Calculated properties

crystal & symmetry & method & spin-orbit-induced spin splitting in the valence band [meV] & VB spin-splitting coefficient α [eV Å] & energy separation of the spin-split conduction bands [meV] & SOC-induced spin-splitting parameter α (conduction band) [eV Å] \\
\hline
Tl2GeCl4 & I4/mmm & r²SCAN+SOC & 0.00 & 0.00 & 0.00 & 0.00 \\
CsMgGaF6 & Imma & r²SCAN+SOC & 0.00 & 0.00 & 0.00 & 0.00 \\